Computed values

rVV10 gives Se substituting for Te in SiTeI (C2/m) (16.7% Se) a calculated widest DOS gap near the Fermi level EF of 0.673 eV and a calculated gap between the highest occupied and lowest unoccupied levels of 0.673 eV.
vdW-DF3-opt2 gives Ca3GeN3 (R-3) a hole effective mass mh* harmonically averaged over directions of 1.397 m0.
PBEsol gives a neutral vacant Hf site (next to 6 Hf, 2 Ir and 6 Zn) in Hf₄IrZn₃ (No. 47) (supercell size: 32 atoms, reference: pure elements) an E_f of 1.51 eV.
PBEsol gives TiNb3CN3 (R3m) a K0 of 308 GPa.
PBEsol predicts that NbRu₃ (No. 139) has an atomic volume of 14.3 A^3/atom.
PBEsol gives a substitutional In impurity at the Mg site (site 2 of 2) in SrMg₂Pt (No. 160) (In doping level: 25%) a DOS near EF (about ±0.4 eV) of 0.540 states/eV per atom.
HSE06 predicts that YScTe (P4/nmm) has a DOS near EF (about ±0.4 eV) of 0.670 states/eV per atom.
r²SCAN+rVV10 gives a free-standing 2D crystal of AgBSe₂ (No. 2) (2 ML) an average electron effective mass of 0.44 m0.
PET-MAD-S 1.6 (machine-learned potential) gives Ca₃PbCu₄As₄F₄ (No. 107) (remark: doubtful: the cell and its end members may not have kept one structure) an enthalpy of mixing ΔH_mix from the P4/nmm end members CaCuAsF and PbCuAsF of -5.365 meV per atom.
r2SCAN predicts that a neutral vacant Sc site in Sc₂FeAl₄Si₂ (No. 139) (calculated in a cell of 36 atoms) has a DOS near EF (about ±0.4 eV) of 0.432 states/eV per atom.
SOGGA gives a substitutional As impurity at the N site (next to 5 Ta) in Ta₅MoN₆ (No. 157) (1-in-18 replacement) (remark: doubtful: it includes the strain energy of another functional's geometry) a substitution energy E_sub of 6.19 eV.
PET-OMat-S (machine-learned potential) predicts that the (110) surface of Ti₄MnRh₃ (No. 123) (slab thickness = 6.3 Å) has a specific surface energy of 2.02 J/m2.
HSE06 predicts that a substitutional Na impurity at the Ti site in B1 TiC (1-in-16 replacement) has a substitution energy E_sub of 8.83 eV.
HSE12s gives a substitutional Ta impurity at the Hf site (6-fold site) in Ti2Ni-type Hf₂Rh (1-in-16 replacement) a DOS near EF (about ±0.4 eV) of 0.662 states/eV per atom.
PET-OMat-S (machine-learned potential) predicts that HfZrN2 (Pmmn) (remark: without LO-TO splitting) has a highest phonon wavenumber at q = 0 (without LO–TO splitting) of 501 1/cm.
LDA gives the (101̄0) surface of C14 NbMn₂ (slab thickness = 8.2 Å) a workfunction of 3.98 eV.
mBEEF predicts that the (110) surface of LaSc₂Ni (No. 123) (slab thickness = 11.4 Å) has a DOS near EF (about ±0.2 eV) of 1.275 states/eV per atom.
optB88-vdW predicts that a neutral vacant vanadium site in VTaO₄ (No. 13) (calculated in a cell of 24 atoms) has a calculated widest DOS gap near the Fermi level EF of 1.573 eV and a calculated gap between the highest occupied and lowest unoccupied levels of 0.000 eV.
HSE06 predicts that the (101̄0) surface of Mg₃Rh₂NiIn₃ (No. 189) (slab thickness = 6.5 Å) (remark: doubtful: it includes the strain energy of another functional's geometry) has a specific surface energy of 1.30 J/m2.
HISS gives Ba₅Ca (No. 189) an atomic volume of 64.4 A^3/atom.
HSE06 predicts that a substitutional Te impurity at the vanadium site in gurimite (Ba₃V₂O₈) (Te doping level: 12.5%) has a net magnetic moment of the simulation cell (spin only) of 1 μ_B and a largest local magnetic moment (spin contribution) of 0.204 μ_B.
HSE06 gives the (100) surface of orthorhombic antiperovskite Sr₃SiO (slab thickness = 7.1 Å) an average nearest-neighbor distance ⟨dNN⟩ of 2.591 Å, a slab thickness d between the centres of the outermost atoms of 6.077 Å and a shortest interatomic distance of 2.390 Å.
r2SCAN gives a neutral vacant B site (4-fold site) in YTaCo₄B₄ (No. 123) (calculated in a cell of 40 atoms) a mean outward relaxation of the nearest neighbours around the defect of 0.014 Å and a largest displacement of a host atom of 0.063 Å.
r2SCAN predicts that a substitutional Sn impurity at the In site (site 2 of 5) in Sr₂MgIn₇ (No. 115) (1-in-28 replacement) has a substitution energy E_sub of 0.37 eV.
HSE06 predicts that ZrFe₄SiGe (No. 65) has a DOS near EF (about ±0.4 eV) of 0.372 states/eV per atom, a spin polarization near the Fermi level of -30.01 % and a largest local magnetic moment (spin contribution) of 3.082 μ_B.
PBEsol predicts that VPO₄F (No. 2) has a calculated widest DOS gap near the Fermi level EF of 1.448 eV and a calculated gap between the highest occupied and lowest unoccupied levels of 0.000 eV.
WC gives a substitutional In impurity at the Pb site (site 2 of 2) in Pb₂ZrTiO₆ (No. 160) (1-in-8 replacement) (remark: doubtful: it includes the strain energy of another functional's geometry) a substitution energy E_sub of 1.27 eV.
optPBE-vdW gives a substitutional Y impurity at the La site in rhombohedral perovskite LaCuO₃ (1-in-8 replacement) (remark: doubtful: it includes the strain energy of another functional's geometry) a substitution energy E_sub of 0.37 eV.
PBEsol gives Co substituting for Ni in Sc3Ni2Ga (P4/mmm) (1 in 8) a DOS near EF (about ±0.4 eV) of 0.671 states/eV per atom.
PBEsol+D3(BJ) gives the (110) surface of Li₂CaBr₄ (No. 12) (slab thickness = 4.0 Å) a calculated Eg (direct) of 4.356 eV.
WC predicts that a neutral vacant Al site (2-fold site) in SrNi₂Al₉ (No. 191) (calculated in a cell of 24 atoms) has a DOS near EF (about ±0.4 eV) of 0.278 states/eV per atom.
r²SCAN+SOC predicts that a neutral W-on-Mo antisite defect in Nb₂W₃Mo₂ (No. 166) (calculated in a cell of 28 atoms) has a DOS near EF (about ±0.4 eV) of 0.438 states/eV per atom.